Formula & Case & Functional & Remark & Result \\
\hline
bare monoclinic HfO2(001) & ordered monolayer of the sulfonic acid C12H26O3S (R-SO3H → RSO3* + H*, R = dodecyl, H* on a surface anion) & optB88-vdW on rev-vdW-DF2 geometries & this kind of calculation missed its lab check; at one density or more, includes a rearrangement of the surface & more stable of the coverages 2.53 and 3.79 by energy per molecule 2.53 molecules/nm² \\
clean Cu(111) & ordered monolayer of the sulfonic acid C18H38O3S (R-SO3H → RSO3* + ½ H2, R = octadecyl) & BEEF-vdW on rev-vdW-DF2 geometries & this kind of calculation missed its lab check & packing density with the lowest energy per molecule among 3.64, 4.55 and 5.21 4.55 molecules/nm² \\
pristine m-WO$_3$(001) & ordered monolayer of the sulfonic acid C6H6O3S (R-SO3H → RSO3* + H*, R = phenyl, H* on a surface anion) & r²SCAN+rVV10 on rev-vdW-DF2 geometries & this kind of calculation missed its lab check; at one density or more, protons moved, so the layer isn't quite the equation's product & more stable of the coverages 1.84 and 3.69 by energy per molecule 3.69 molecules/nm² \\
pristine Cu$_2$O(111) & ordered monolayer of the phosphonic acid C12H11O3P (R-PO(OH)2 → RPO3H* + H*, R = biphenyl-4-yl, H* on a surface anion) & BEEF-vdW on rev-vdW-DF2 geometries & this kind of calculation missed its lab check; a non-stoichiometric surface may be more stable; at one density or more, not every molecule is bonded to the surface; at one density or more, protons moved, so the layer isn't quite the equation's product; at one density or more, includes a rearrangement of the surface & more stable of the coverages 3.23 and 4.84 by energy per molecule 3.23 molecules/nm² \\